DFT results

wurtzite AlN, uniaxial strain ∥ [0001]: +1%; GGA-PBEsol; static dielectric constant 9; vs experimental value: unstrained AlN (wurtzite, P63mc): static permittivity = 9.14 (300 K, reflectivity)